intermetallic VAg3 (Pm-3m, #221), uniaxial strain ∥ [111]: -1%
functional: PW91
net spin moment: 0.9 μB/atom

Fe2Ru3Ni3 (Pmmm), -2.4% uniaxial strain along [010]
functional: DFT-r2SCAN
net spin moment: 1.0 μB/atom

CoSb2Te4, isolated sheet, ε_biax = +1.5% in plane
functional: DFT-PBE
net spin moment: 0.2 μB/atom

intermetallic FeCo (Pm-3m, #221)
functional: DFT-r2SCAN
net spin moment: 2.4 μB/atom
lab value: saturation moment per atom 2.5 μB (ordered CsCl type, 298 K, atomically ordered, approximate value)

MnS (I-4m2), +2% biaxial strain in the (001) plane, other dimensions held
functional: DFT-PBE
net spin moment: 0.0 μB/atom

Zr3Ti3CrN7 (Cm)
functional: DFT-r2SCAN
net spin moment: 0.2 μB/atom

Sc4MnGa3 (I4/mcm)
functional: DFT-PBE
net spin moment: 0.0 μB/atom

cubic K2ReBr6, (001) in-plane biaxial strain of +2.4%
functional: DFT-PBE
remark: not the ground state
net spin moment: 0.3 μB/atom